Computed values

free-standing (210) slab of antipolar orthorhombic (Pbca) Hf₀.₅Zr₀.₅O₂ with 12 cation layers, indices in the a, b, c = 10.0, 5.2, 5.1 Å setting, Hf/Zr alternating plane by plane, adsorbate-free
functional: r2SCAN+rVV10
remark: not checked against measurements
longitudinal surface stress along the 5.06 Å edge of the surface cell (negative if compressive): -2.72 N/m
surface stress σ_s perpendicular to the 5.06 Å cell vector (negative if compressive): 0.73 N/m
surface shear stress magnitude along the 5.06 Å cell vector: 0.00 N/m

unsupported (100) nanosheet comprising 2 cationic layers of orthorhombic Pca21-ZrO₂, polar axis: c, adsorbed H₂O: 2 per face, cell area: 26 Å²
functional: r2SCAN+rVV10
remark: not checked against measurements
longitudinal surface stress along the 5.06 Å edge of the surface cell (negative if compressive): 0.71 N/m
surface stress σ_s perpendicular to the 5.06 Å cell vector (negative if compressive): -0.99 N/m
surface shear stress magnitude along the 5.06 Å cell vector: 1.13 N/m